Relaxed structures from a DFT study of the reaction O-SnMe(NMe2)2* + H2O → O-SnMe(NMe2)(OH)* + HNMe2 (co-reactant's ligand exchange; following O-H* + SnMe(NMe2)3 → O-SnMe(NMe2)2* + HNMe2; the grafted Sn is bonded to one O of the surface) on hydroxylated bixbyite In2O3(111), with 3.4 bridging OH per nm²

They can include metastable forms and reference structures, such as a clean host or a free molecule. Learned potentials proposed many of the starting structures, and made any amorphous part.

A slab (C5H26In48N2O78Sn), relaxed in r2SCAN+rVV10 with the first 49 atoms held:
160
Lattice="14.3236 0 0 -7.1618 12.4046 0 0 0 27.5" pbc="T T F"
H 4.276 0.312 6.001
H 11.913 3.546 6
H 5.291 8.563 6
H 0.086 6.326 6.257
H -1.729 9.163 6.256
H 1.632 9.319 6.257
O 4.125 0.157 6.938
O 12.12 3.493 6.937
O 5.232 8.755 6.94
O -0.043 6.332 7.211
O 1.694 9.202 7.21
O -1.659 9.272 7.21
O 3.449 5.996 7.621
O -3.697 6.417 7.621
O 0.241 12.394 7.621
O 8.838 3.029 7.812
O 5.363 3.233 7.812
O 7.277 6.14 7.812
O 10.528 0.131 7.859
O 2.008 3.218 7.858
O 8.942 9.053 7.859
In -1.904 5.331 8.169
In 3.492 8.091 8.17
In -1.595 11.385 8.169
In 3.666 1.933 8.328
In 7.031 1.986 8.265
In 10.812 2.209 8.328
In 9.084 5.096 8.264
In 5.364 5.319 8.264
In 7 8.26 8.328
In -0.003 8.269 8.389
In 1.7 5.216 8.525
In -3.497 8.32 8.525
In 1.79 11.269 8.525
In 0.347 2.245 8.673
In -5.394 10.978 8.673
In 5.04 11.583 8.672
O 1.87 0.644 8.817
O 12.826 1.298 8.816
O 6.782 10.46 8.818
O -0.257 4.351 9.133
O 3.517 10.007 9.134
O -3.268 10.448 9.133
O 5.279 0.783 9.196
O 11.002 4.181 9.196
O 5.197 7.437 9.195
O -1.653 7.294 9.305
O 1.667 7.327 9.305
O -0.021 10.185 9.306
O 7.27 2.263 10.347
O 5.419 4.937 10.347
O 8.715 5.198 10.323
O 10.532 1.847 10.515
O 7.463 8.231 10.51
O 3.476 2.361 10.569
O 1.948 4.869 10.728
O -3.898 8.275 10.678
O 1.948 11.641 10.686
O 0.286 2.019 10.846
O -5.555 11.131 10.839
O 5.255 11.637 10.829
In 2.047 0.858 11.144
In 5.396 1.32 11.224
In 12.516 1.342 11.168
In 10.499 4.043 11.209
In 5.602 7.082 11.181
In 6.884 10.194 11.163
In -0.013 4.13 11.321
In -3.571 10.323 11.293
In 3.572 10.332 11.309
In 7.134 4.143 11.39
In 1.775 6.927 11.435
In 8.919 6.985 11.441
In -2.052 7.388 11.45
In 8.741 1.201 11.452
In 0.26 10.493 11.453
In 3.812 4.217 11.573
O -0.273 6.259 11.785
O 1.886 9.005 11.786
O -1.601 9.518 11.767
O -3.271 12.374 11.92
O -1.936 3.384 11.967
O 5.201 9.03 11.955
O 6.846 0.053 12.12
O 10.85 5.931 12.122
O 3.773 6.445 12.076
O 7.04 6.067 12.339
O 8.869 3.332 12.369
O 5.529 3.089 12.472
O 12.566 0.894 13.257
O 1.632 0.952 13.286
O 7.19 10.52 13.292
O 9.109 0.825 13.439
O 9.061 7.52 13.444
O 0.28 3.949 13.502
O -3.865 10.176 13.462
O 3.586 10.669 13.454
O 3.295 4.208 13.709
O -1.841 7.609 13.796
O 0.359 10.204 13.778
O 1.539 6.954 13.914
In -0.338 6.026 13.951
In 2.103 9.126 13.968
In -1.756 9.664 13.952
In 5.386 9.477 14.111
In -3.671 12.273 14.056
In 14.256 0.017 14.224
In -1.715 3.02 14.166
In 3.682 6.247 14.191
In 7.318 0.008 14.308
In 1.867 2.822 14.347
In -3.646 6.347 14.323
In 10.812 0.176 14.445
In 8.957 2.961 14.439
In 7.376 6.371 14.407
In 8.764 9.33 14.461
In 5.281 3.259 14.631
O 5.554 5.407 14.745
O -1.995 5.052 14.767
O 3.804 8.237 14.809
O -1.778 11.576 14.781
O 7.079 2.113 14.885
O 8.984 5.069 14.878
O 3.753 1.728 14.976
O 10.833 2.26 15.032
O 6.941 8.356 15.036
O -0.413 1.765 15.4
O -5.491 11.417 15.373
O 5.405 11.395 15.377
O -4.082 8.146 15.675
O 1.914 11.846 15.666
H 0.219 2.135 16.069
H 5.498 11.341 16.334
H -5.387 11.517 16.326
O 1.693 2.904 16.397
H -4.139 8.041 16.629
H 1.87 11.996 16.614
H -2.912 11.937 16.821
N 4.901 3.442 16.925
H 3.517 5.041 16.956
Sn 3.275 2.079 17.23
H 5.215 5.522 17.164
H 6.437 2.05 17.335
C 4.473 4.763 17.414
H 6.926 3.739 17.467
C 3.839 0.053 17.685
C 6.108 3.036 17.664
H -4.173 11.926 18.116
H 4.611 0.1 18.454
H 1.178 3.91 18.488
H 4.319 4.742 18.5
H 5.924 3.028 18.746
N 2.697 2.639 19.148
C 1.77 3.719 19.383
H 2.275 4.659 19.672
H 4.194 1.537 20.125
H 1.084 3.469 20.207
C 3.509 2.368 20.304
H 4.117 3.237 20.619
H 2.887 2.098 21.172

A slab (C5H26In48N2O78Sn), relaxed in r2SCAN+rVV10 with the first 49 atoms held:
160
Lattice="14.3236 0 0 -7.1618 12.4046 0 0 0 27.5" pbc="T T F"
H 4.276 0.312 6.001
H 11.913 3.546 6
H 5.291 8.563 6
H 0.086 6.326 6.257
H -1.729 9.163 6.256
H 1.632 9.319 6.257
O 4.125 0.157 6.938
O 12.12 3.493 6.937
O 5.232 8.755 6.94
O -0.043 6.332 7.211
O 1.694 9.202 7.21
O -1.659 9.272 7.21
O 3.449 5.996 7.621
O -3.697 6.417 7.621
O 0.241 12.394 7.621
O 8.838 3.029 7.812
O 5.363 3.233 7.812
O 7.277 6.14 7.812
O 10.528 0.131 7.859
O 2.008 3.218 7.858
O 8.942 9.053 7.859
In -1.904 5.331 8.169
In 3.492 8.091 8.17
In -1.595 11.385 8.169
In 3.666 1.933 8.328
In 7.031 1.986 8.265
In 10.812 2.209 8.328
In 9.084 5.096 8.264
In 5.364 5.319 8.264
In 7 8.26 8.328
In -0.003 8.269 8.389
In 1.7 5.216 8.525
In -3.497 8.32 8.525
In 1.79 11.269 8.525
In 0.347 2.245 8.673
In -5.394 10.978 8.673
In 5.04 11.583 8.672
O 1.87 0.644 8.817
O 12.826 1.298 8.816
O 6.782 10.46 8.818
O -0.257 4.351 9.133
O 3.517 10.007 9.134
O -3.268 10.448 9.133
O 5.279 0.783 9.196
O 11.002 4.181 9.196
O 5.197 7.437 9.195
O -1.653 7.294 9.305
O 1.667 7.327 9.305
O -0.021 10.185 9.306
O 7.317 2.255 10.322
O 5.457 4.943 10.325
O 8.721 5.214 10.328
O 10.552 1.845 10.524
O 3.479 2.343 10.522
O 7.449 8.217 10.524
O 1.942 4.887 10.689
O -3.91 8.28 10.688
O 1.966 11.638 10.697
O 0.293 2.02 10.847
O -5.562 11.142 10.848
O 5.248 11.642 10.853
In 2.057 0.873 11.167
In 5.412 1.288 11.199
In 12.537 1.343 11.161
In 10.504 4.05 11.206
In 5.568 7.07 11.201
In 6.881 10.187 11.161
In 0.006 4.14 11.309
In -3.584 10.335 11.305
In 3.558 10.316 11.347
In 8.759 1.2 11.449
In 7.165 4.137 11.367
In 3.821 4.218 11.449
In -2.059 7.395 11.449
In 1.795 6.937 11.466
In 8.903 6.988 11.461
In 0.282 10.48 11.467
O -1.609 9.535 11.75
O -0.289 6.254 11.768
O 1.892 9.014 11.839
O -1.928 3.388 11.943
O 5.197 9.037 11.94
O -3.265 12.386 11.949
O 6.875 0.065 12.11
O 10.844 5.93 12.13
O 3.773 6.41 12.119
O 5.605 3.041 12.372
O 8.89 3.334 12.378
O 6.995 6.035 12.381
O 12.655 0.939 13.3
O 1.653 0.979 13.313
O 7.187 10.476 13.31
O 9.136 0.857 13.454
O 0.272 3.945 13.491
O 3.335 4.056 13.451
O 9.026 7.485 13.464
O -3.88 10.201 13.485
O 3.602 10.636 13.544
O 1.502 6.938 13.829
O -1.866 7.631 13.783
O 0.351 10.26 13.752
In -0.353 6.03 13.934
In -1.768 9.704 13.917
In -1.684 3.057 14.102
In 2.057 9.059 14.109
In 5.373 9.394 14.094
In -3.673 12.344 14.111
In -7.16 12.4 14.204
In 7.324 0.024 14.283
In 3.526 6.031 14.304
In 10.657 6.348 14.32
In 10.848 0.185 14.435
In 5.241 3.153 14.442
In 1.9 2.927 14.461
In 8.972 2.953 14.451
In 7.288 6.285 14.453
In 8.76 9.294 14.465
O 3.849 8.092 14.745
O -2.001 5.062 14.777
O -1.786 11.618 14.788
O 7.059 2.117 14.893
O 8.966 5.05 14.899
O 5.485 5.214 14.902
O 10.905 2.275 15.024
O 3.683 1.834 15.051
O 6.93 8.299 15.06
O 0.032 1.939 15.398
O -5.491 11.406 15.402
O 5.486 11.483 15.412
O 2.23 4.731 15.742
O -4.09 8.13 15.707
O 1.962 12.045 15.744
H -0.526 8.11 15.977
H -0.584 9.873 16.269
H -0.111 1.956 16.35
N 1.35 9.01 16.425
H 5.594 11.397 16.365
H -5.412 11.526 16.355
H 2.606 4.568 16.613
H 1.598 6.919 16.634
H -4.285 7.941 16.63
C -0.112 8.934 16.574
H 3.035 7.873 16.995
C 1.952 7.845 17.1
H 7.101 0.667 17.265
Sn 2 10.854 17.269
H -0.401 8.748 17.616
H 4.49 9.831 17.573
H -1.319 11.908 17.719
C 6.735 0.039 18.08
H 1.678 7.813 18.164
C 3.89 10.488 18.202
H 4.394 11.441 18.364
N 0.62 11.56 18.563
H 6.417 0.708 18.89
H 3.73 10.008 19.167
H -0.682 10.145 19.495
C 0.208 10.764 19.698
H 1.012 10.096 20.022
H -0.04 11.412 20.549

A slab (C5H26In48N2O78Sn), relaxed in r2SCAN+rVV10 with the first 49 atoms held:
160
Lattice="14.3236 0 0 -7.1618 12.4046 0 0 0 27.5" pbc="T T F"
H 4.276 0.312 6.001
H 11.913 3.546 6
H 5.291 8.563 6
H 0.086 6.326 6.257
H -1.729 9.163 6.256
H 1.632 9.319 6.257
O 4.125 0.157 6.938
O 12.12 3.493 6.937
O 5.232 8.755 6.94
O -0.043 6.332 7.211
O 1.694 9.202 7.21
O -1.659 9.272 7.21
O 3.449 5.996 7.621
O -3.697 6.417 7.621
O 0.241 12.394 7.621
O 8.838 3.029 7.812
O 5.363 3.233 7.812
O 7.277 6.14 7.812
O 10.528 0.131 7.859
O 2.008 3.218 7.858
O 8.942 9.053 7.859
In -1.904 5.331 8.169
In 3.492 8.091 8.17
In -1.595 11.385 8.169
In 3.666 1.933 8.328
In 7.031 1.986 8.265
In 10.812 2.209 8.328
In 9.084 5.096 8.264
In 5.364 5.319 8.264
In 7 8.26 8.328
In -0.003 8.269 8.389
In 1.7 5.216 8.525
In -3.497 8.32 8.525
In 1.79 11.269 8.525
In 0.347 2.245 8.673
In -5.394 10.978 8.673
In 5.04 11.583 8.672
O 1.87 0.644 8.817
O 12.826 1.298 8.816
O 6.782 10.46 8.818
O -0.257 4.351 9.133
O 3.517 10.007 9.134
O -3.268 10.448 9.133
O 5.279 0.783 9.196
O 11.002 4.181 9.196
O 5.197 7.437 9.195
O -1.653 7.294 9.305
O 1.667 7.327 9.305
O -0.021 10.185 9.306
O 7.317 2.256 10.322
O 5.458 4.943 10.325
O 8.721 5.214 10.328
O 10.552 1.845 10.524
O 3.479 2.343 10.522
O 7.449 8.217 10.524
O 1.941 4.887 10.689
O -3.91 8.28 10.688
O 1.966 11.638 10.698
O 0.293 2.021 10.847
O -5.562 11.142 10.848
O 5.248 11.642 10.853
In 2.057 0.873 11.167
In 5.412 1.289 11.199
In 12.537 1.343 11.16
In 10.504 4.05 11.206
In 5.568 7.07 11.201
In 6.881 10.187 11.161
In 0.006 4.141 11.309
In -3.584 10.335 11.305
In 3.558 10.316 11.346
In 8.758 1.2 11.45
In 7.165 4.137 11.367
In 3.821 4.218 11.449
In -2.058 7.395 11.449
In 1.795 6.937 11.466
In 8.903 6.989 11.461
In 0.281 10.481 11.467
O -0.288 6.255 11.769
O 1.892 9.014 11.839
O -1.609 9.535 11.75
O -1.928 3.388 11.942
O 5.197 9.037 11.939
O -3.265 12.385 11.949
O 6.875 0.066 12.109
O 10.845 5.93 12.131
O 3.773 6.409 12.119
O 5.605 3.041 12.372
O 8.89 3.333 12.378
O 6.995 6.035 12.381
O 12.655 0.939 13.3
O 1.654 0.979 13.313
O 7.187 10.476 13.31
O 9.134 0.856 13.455
O 0.272 3.946 13.491
O 3.334 4.057 13.451
O 9.026 7.485 13.464
O -3.879 10.201 13.486
O 3.603 10.636 13.545
O 1.502 6.939 13.828
O -1.864 7.632 13.785
O 0.352 10.262 13.75
In -0.353 6.031 13.936
In -1.767 9.704 13.918
In -1.684 3.058 14.101
In 2.057 9.06 14.109
In 5.373 9.395 14.094
In -3.673 12.344 14.11
In -7.16 12.4 14.203
In 7.323 0.023 14.283
In 3.526 6.031 14.304
In 10.657 6.348 14.32
In 10.849 0.186 14.434
In 5.241 3.153 14.442
In 1.899 2.928 14.461
In 8.971 2.953 14.451
In 7.288 6.285 14.453
In 8.76 9.294 14.465
O 3.85 8.092 14.746
O -2 5.062 14.777
O -1.786 11.618 14.788
O 7.058 2.115 14.894
O 8.966 5.05 14.899
O 5.486 5.214 14.902
O 3.683 1.834 15.05
O 10.905 2.276 15.021
O 6.93 8.3 15.061
O 0.032 1.94 15.398
O -5.49 11.406 15.402
O 5.488 11.484 15.412
O 2.23 4.732 15.741
O -4.09 8.129 15.708
O 1.968 12.043 15.748
H -0.536 8.13 16.006
H -0.11 1.956 16.35
H -0.57 9.899 16.261
N 1.354 9.014 16.422
H 5.598 11.399 16.364
H -5.411 11.523 16.355
H 2.599 4.572 16.615
H 1.575 6.92 16.636
H -4.29 7.937 16.629
C -0.107 8.96 16.583
H 3.027 7.857 16.985
C 1.944 7.843 17.097
H 7.053 0.576 17.273
Sn 2.034 10.847 17.269
H 4.517 9.801 17.529
H -0.392 8.801 17.631
H -1.304 11.799 17.843
C -0.413 12.378 18.132
H 1.677 7.818 18.163
C 3.927 10.446 18.181
H 4.443 11.387 18.369
N 0.683 11.545 18.595
H 6.451 0.668 18.928
H 3.768 9.938 19.131
H -0.519 10.115 19.631
C 0.352 10.776 19.773
H 1.195 10.154 20.086
H 0.112 11.445 20.611

A slab (C5H26In48N2O78Sn), relaxed in r2SCAN+rVV10 with the first 49 atoms held:
160
Lattice="14.3236 0 0 -7.1618 12.4046 0 0 0 27.5" pbc="T T F"
H 4.276 0.312 6.001
H 11.913 3.546 6
H 5.291 8.563 6
H 0.086 6.326 6.257
H -1.729 9.163 6.256
H 1.632 9.319 6.257
O 4.125 0.157 6.938
O 12.12 3.493 6.937
O 5.232 8.755 6.94
O -0.043 6.332 7.211
O 1.694 9.202 7.21
O -1.659 9.272 7.21
O 3.449 5.996 7.622
O -3.696 6.416 7.621
O 0.241 12.394 7.621
O 8.838 3.029 7.812
O 5.363 3.233 7.812
O 7.277 6.14 7.812
O 10.528 0.13 7.859
O 2.008 3.218 7.858
O 8.942 9.052 7.859
In -1.904 5.331 8.169
In 3.492 8.091 8.17
In -1.595 11.385 8.169
In 3.666 1.933 8.328
In 7.031 1.986 8.265
In 10.812 2.209 8.328
In 9.084 5.096 8.264
In 5.364 5.319 8.264
In 7 8.26 8.328
In -0.003 8.269 8.389
In 1.7 5.216 8.525
In -3.497 8.32 8.525
In 1.79 11.269 8.525
In 0.347 2.245 8.673
In -5.394 10.978 8.673
In 5.04 11.583 8.672
O 1.87 0.644 8.817
O 12.826 1.298 8.816
O 6.782 10.46 8.818
O -0.257 4.351 9.133
O 3.517 10.007 9.134
O -3.268 10.448 9.133
O 5.279 0.783 9.196
O 11.002 4.181 9.196
O 5.198 7.437 9.195
O -1.653 7.294 9.305
O 1.667 7.327 9.305
O -0.021 10.185 9.306
O 7.318 2.253 10.324
O 5.457 4.945 10.325
O 8.722 5.214 10.329
O 10.553 1.845 10.526
O 3.478 2.342 10.524
O 7.45 8.219 10.524
O 1.942 4.886 10.69
O -3.909 8.281 10.689
O 1.961 11.64 10.694
O 0.296 2.023 10.846
O -5.56 11.143 10.847
O 5.247 11.642 10.851
In 2.055 0.873 11.175
In 5.412 1.287 11.201
In 12.541 1.344 11.158
In 10.506 4.05 11.206
In 5.569 7.074 11.203
In 6.882 10.191 11.163
In 0.006 4.141 11.309
In -3.585 10.336 11.307
In 3.554 10.311 11.335
In 7.166 4.136 11.366
In 3.822 4.218 11.45
In -2.058 7.396 11.449
In 8.761 1.199 11.454
In 1.792 6.933 11.461
In 8.903 6.99 11.461
In 0.278 10.483 11.466
O -0.289 6.256 11.773
O 1.878 9.008 11.824
O -1.611 9.534 11.754
O -1.926 3.392 11.94
O 5.199 9.04 11.943
O -3.264 12.386 11.955
O 6.875 0.064 12.116
O 10.847 5.932 12.133
O 3.772 6.414 12.12
O 5.606 3.042 12.372
O 8.892 3.331 12.378
O 6.995 6.034 12.379
O 12.669 0.948 13.291
O 1.65 0.976 13.324
O 7.198 10.482 13.307
O 9.137 0.851 13.463
O 0.274 3.948 13.493
O 3.335 4.059 13.452
O 9.027 7.486 13.463
O -3.878 10.203 13.491
O 3.561 10.625 13.508
O 1.503 6.941 13.836
O -1.86 7.635 13.801
O 0.351 10.257 13.76
In -0.354 6.032 13.938
In -1.769 9.708 13.921
In -1.682 3.057 14.1
In 2.063 9.058 14.083
In 5.37 9.428 14.097
In -3.674 12.345 14.118
In 7.154 12.395 14.233
In 7.327 0.024 14.291
In 3.528 6.035 14.302
In 10.656 6.349 14.322
In 10.867 0.174 14.414
In 5.244 3.155 14.442
In 7.287 6.29 14.45
In 1.9 2.926 14.46
In 8.977 2.952 14.451
In 8.754 9.297 14.463
O -2.001 5.062 14.779
O 3.853 8.101 14.758
O -1.782 11.619 14.8
O 7.062 2.118 14.888
O 8.965 5.051 14.9
O 5.485 5.217 14.906
O 10.908 2.272 15.019
O 3.686 1.837 15.052
O 6.924 8.301 15.055
O 0.028 1.939 15.403
O -5.49 11.404 15.409
O 5.447 11.455 15.353
O 2.232 4.731 15.745
O -4.102 8.125 15.715
O 1.992 12.021 15.764
H -0.539 8.289 16.071
H -0.439 10.056 16.284
H 5.152 11.264 16.288
H -0.125 1.944 16.354
N 1.415 9.018 16.449
H -5.439 11.514 16.364
H 2.616 4.56 16.61
H 1.39 6.916 16.636
H -4.324 7.919 16.628
C -0.046 9.096 16.631
H 2.954 7.661 16.934
H 4.697 8.776 17.014
C 1.885 7.779 17.092
Sn 2.194 10.809 17.255
H -0.333 8.971 17.684
N 4.233 10.721 17.689
C 4.866 9.414 17.883
H 5.949 9.551 17.973
H 1.661 7.769 18.168
H 11.301 0.221 18.593
H 0.038 11.641 18.629
H 4.52 8.893 18.788
C 4.569 11.637 18.778
H 5.658 11.755 18.831
C 1.04 11.384 18.969
H 1.498 12.259 19.426
H 0.989 10.576 19.697
H 4.23 11.289 19.765

A slab (C5H28In48N2O79Sn), relaxed in r2SCAN+rVV10 with the first 49 atoms held:
163
Lattice="14.3236 0 0 -7.1618 12.4046 0 0 0 27.5" pbc="T T F"
H 4.276 0.312 6.001
H 11.913 3.546 6
H 5.291 8.563 6
H 0.086 6.326 6.257
H -1.729 9.163 6.256
H 1.632 9.319 6.257
O 4.125 0.157 6.938
O 12.12 3.493 6.937
O 5.232 8.755 6.94
O -0.043 6.332 7.211
O 1.694 9.202 7.21
O -1.659 9.272 7.21
O 3.449 5.996 7.622
O -3.696 6.416 7.621
O 0.241 12.394 7.621
O 8.838 3.029 7.812
O 5.363 3.233 7.812
O 7.277 6.14 7.812
O 10.528 0.13 7.859
O 2.008 3.218 7.858
O 8.942 9.052 7.859
In -1.904 5.331 8.169
In 3.492 8.091 8.17
In -1.595 11.385 8.169
In 3.666 1.933 8.328
In 7.031 1.986 8.265
In 10.812 2.209 8.328
In 9.084 5.096 8.264
In 5.364 5.319 8.264
In 7 8.26 8.328
In -0.003 8.269 8.389
In 1.7 5.216 8.525
In -3.497 8.32 8.525
In 1.79 11.269 8.525
In 0.347 2.245 8.673
In -5.394 10.978 8.673
In 5.04 11.583 8.672
O 1.87 0.644 8.817
O 12.826 1.298 8.816
O 6.782 10.46 8.818
O -0.257 4.351 9.133
O 3.517 10.007 9.134
O -3.268 10.448 9.133
O 5.279 0.783 9.196
O 11.002 4.181 9.196
O 5.198 7.437 9.195
O -1.653 7.294 9.305
O 1.667 7.327 9.305
O -0.021 10.185 9.306
O 7.317 2.252 10.324
O 5.455 4.945 10.326
O 8.721 5.214 10.328
O 10.553 1.846 10.526
O 3.479 2.341 10.525
O 7.45 8.218 10.523
O 1.941 4.888 10.692
O -3.91 8.281 10.688
O 1.961 11.639 10.692
O 0.296 2.024 10.847
O -5.56 11.143 10.847
O 5.248 11.642 10.851
In 2.056 0.873 11.177
In 5.414 1.285 11.202
In 12.54 1.344 11.16
In 10.505 4.05 11.206
In 5.569 7.073 11.203
In 6.882 10.19 11.164
In 0.005 4.141 11.31
In -3.586 10.336 11.307
In 3.556 10.309 11.332
In 7.165 4.135 11.365
In -2.06 7.396 11.449
In 8.76 1.198 11.453
In 3.821 4.217 11.451
In 1.792 6.936 11.464
In 8.903 6.989 11.459
In 0.279 10.48 11.465
O -0.29 6.257 11.773
O 1.879 9.009 11.825
O -1.612 9.534 11.753
O -1.927 3.394 11.941
O 5.203 9.037 11.944
O -3.263 12.386 11.957
O 6.876 0.061 12.119
O 10.845 5.933 12.132
O 3.771 6.415 12.123
O 5.606 3.04 12.373
O 8.89 3.334 12.378
O 6.993 6.033 12.379
O 1.65 0.975 13.325
O 12.667 0.952 13.292
O 7.196 10.483 13.309
O 9.138 0.858 13.459
O 0.272 3.95 13.495
O 3.335 4.06 13.453
O 9.025 7.488 13.461
O -3.878 10.203 13.492
O 3.568 10.623 13.496
O 1.499 6.948 13.844
O -1.867 7.635 13.803
O 0.346 10.247 13.755
In -0.358 6.033 13.937
In -1.77 9.709 13.919
In -1.687 3.055 14.101
In 2.066 9.076 14.092
In 5.367 9.428 14.099
In -3.672 12.346 14.12
In 7.151 12.397 14.232
In 7.34 0.014 14.297
In 3.527 6.038 14.302
In 10.652 6.349 14.321
In 10.858 0.166 14.419
In 8.977 2.952 14.45
In 5.247 3.153 14.442
In 7.285 6.29 14.449
In 1.9 2.926 14.459
In 8.752 9.297 14.462
O -2.005 5.061 14.78
O 3.844 8.106 14.769
O -1.779 11.619 14.803
O 7.064 2.114 14.899
O 8.962 5.052 14.904
O 5.482 5.217 14.911
O 10.905 2.268 15.026
O 3.686 1.838 15.055
O 6.921 8.3 15.057
O 0.031 1.939 15.405
O -5.49 11.404 15.41
O 5.444 11.456 15.352
O -4.11 8.123 15.721
O 1.995 11.951 15.72
O 2.241 4.727 15.753
H -0.552 8.323 16.03
H -0.454 10.08 16.312
H 5.124 11.296 16.284
H -0.119 1.942 16.356
H 1.442 6.925 16.449
H -5.438 11.511 16.365
N 1.391 9.031 16.496
H 2.66 4.536 16.599
H -4.356 7.906 16.625
C -0.073 9.107 16.633
H 2.914 7.673 17.046
H 4.632 8.836 16.985
C 1.829 7.748 17.058
Sn 2.156 10.832 17.308
H -0.393 8.94 17.672
N 4.202 10.781 17.689
C 4.877 9.49 17.825
H 5.962 9.646 17.798
H 1.451 7.606 18.08
H 7.669 0.271 18.315
H 11.268 0.259 18.635
H 4.645 8.979 18.77
C 4.569 11.683 18.779
C 0.891 11.762 18.766
H 5.657 11.828 18.779
H 0.059 11.106 19.014
H 1.46 11.993 19.665
H 2.642 8.407 19.775
O 2.35 9.321 19.846
H 4.285 11.301 19.769
H 1.502 9.275 20.297

A slab (C5H28In48N2O79Sn), relaxed in r2SCAN+rVV10 with the first 49 atoms held:
163
Lattice="14.3236 0 0 -7.1618 12.4046 0 0 0 27.5" pbc="T T F"
H 4.276 0.312 6.001
H 11.913 3.546 6
H 5.291 8.563 6
H 0.086 6.326 6.257
H -1.729 9.163 6.256
H 1.632 9.319 6.257
O 4.125 0.157 6.938
O 12.12 3.493 6.937
O 5.232 8.755 6.94
O -0.043 6.332 7.211
O 1.694 9.202 7.21
O -1.659 9.272 7.21
O 3.449 5.996 7.622
O -3.696 6.416 7.621
O 0.241 12.394 7.621
O 8.838 3.029 7.812
O 5.363 3.233 7.812
O 7.277 6.14 7.812
O 10.528 0.13 7.859
O 2.008 3.218 7.858
O 8.942 9.052 7.859
In -1.904 5.331 8.169
In 3.492 8.091 8.17
In -1.595 11.385 8.169
In 3.666 1.933 8.328
In 7.031 1.986 8.265
In 10.812 2.209 8.328
In 9.084 5.096 8.264
In 5.364 5.319 8.264
In 7 8.26 8.328
In -0.003 8.269 8.389
In 1.7 5.216 8.525
In -3.497 8.32 8.525
In 1.79 11.269 8.525
In 0.347 2.245 8.673
In -5.394 10.978 8.673
In 5.04 11.583 8.672
O 1.87 0.644 8.817
O 12.826 1.298 8.816
O 6.782 10.46 8.818
O -0.257 4.351 9.133
O 3.517 10.007 9.134
O -3.268 10.448 9.133
O 5.279 0.783 9.196
O 11.002 4.181 9.196
O 5.198 7.437 9.195
O -1.653 7.294 9.305
O 1.667 7.327 9.305
O -0.021 10.185 9.306
O 7.295 2.265 10.328
O 5.422 4.947 10.338
O 8.719 5.214 10.324
O 10.546 1.849 10.522
O 7.456 8.218 10.518
O 3.469 2.355 10.554
O 1.952 4.889 10.712
O -3.904 8.275 10.683
O 1.953 11.643 10.687
O 0.298 2.023 10.845
O -5.56 11.133 10.84
O 5.245 11.638 10.841
In 2.052 0.859 11.164
In 5.397 1.299 11.201
In 12.537 1.342 11.155
In 10.504 4.046 11.208
In 5.583 7.077 11.195
In 6.879 10.189 11.154
In 0.008 4.139 11.317
In -3.581 10.326 11.298
In 3.55 10.312 11.332
In 8.749 1.205 11.443
In 7.149 4.149 11.358
In -2.05 7.392 11.446
In 3.801 4.221 11.541
In 1.797 6.936 11.464
In 8.912 6.987 11.454
In 0.277 10.488 11.463
O -1.606 9.527 11.747
O -0.271 6.262 11.778
O 1.877 8.998 11.83
O -1.922 3.391 11.945
O 5.199 9.038 11.939
O -3.265 12.371 11.932
O 6.862 0.077 12.109
O 10.859 5.929 12.123
O 3.787 6.422 12.134
O 5.557 3.072 12.378
O 8.873 3.343 12.37
O 7.006 6.043 12.374
O 1.641 0.927 13.31
O 12.651 0.923 13.262
O 7.208 10.474 13.292
O 9.129 0.861 13.443
O 0.298 3.952 13.497
O 9.056 7.485 13.456
O -3.867 10.183 13.479
O 3.543 10.647 13.478
O 3.295 4.147 13.628
O 0.354 10.269 13.733
O -1.844 7.627 13.791
In -0.337 6.034 13.935
O 1.53 6.937 13.905
In -1.754 9.694 13.915
In -1.675 3.044 14.112
In 2.054 9.089 14.101
In 5.385 9.461 14.09
In -3.655 12.299 14.091
In 7.126 12.368 14.234
In 7.329 0.03 14.284
In 3.641 6.161 14.293
In -3.637 6.343 14.319
In 10.86 0.181 14.391
In 1.869 2.808 14.431
In 8.985 2.953 14.442
In 7.357 6.297 14.441
In 5.266 3.151 14.452
In 8.765 9.292 14.464
O -1.978 5.058 14.776
O 3.864 8.195 14.78
O -1.767 11.593 14.8
O 7.075 2.12 14.888
O 9.014 5.048 14.897
O 5.591 5.208 14.905
O 3.75 1.778 14.959
O 10.902 2.27 15.003
O 6.938 8.299 15.038
O -0.127 1.867 15.33
O 5.426 11.416 15.334
O -5.489 11.388 15.402
O -4.08 8.124 15.705
O 1.98 12.055 15.742
H -0.624 8.423 16.086
H -0.003 2.081 16.262
H -0.488 10.196 16.255
H 5.114 11.233 16.27
O 3.356 5.512 16.425
H -5.44 11.48 16.359
O 1.88 3.492 16.456
H 2.74 4.662 16.487
H 4.282 5.221 16.484
N 1.342 9.111 16.457
H -4.265 7.936 16.629
C -0.117 9.237 16.625
H 1.24 7.023 16.714
H 2.451 2.839 16.879
H 2.825 7.709 17
H 4.614 8.771 17.035
C 1.766 7.882 17.143
Sn 2.175 10.874 17.259
H -0.412 9.14 17.679
N 4.217 10.746 17.661
C 4.816 9.426 17.884
H 5.904 9.537 17.956
H 1.529 7.91 18.216
H 11.347 0.273 18.514
H 0.058 11.788 18.641
C 4.593 11.685 18.72
H 4.468 8.942 18.808
H 5.685 11.778 18.751
C 1.052 11.495 18.977
H 1.545 12.351 19.434
H 0.974 10.687 19.703
H 4.262 11.371 19.721
